Calculated properties

cubic perovskite CsEuF3 by r2SCAN -> Eu 5d partial density of states at the Fermi level per eV per Eu atom 0.001, Eu 4f partial density of states at the Fermi level per eV per Eu atom 0.64, F 2p partial density of states at the Fermi level per eV per F atom 0.003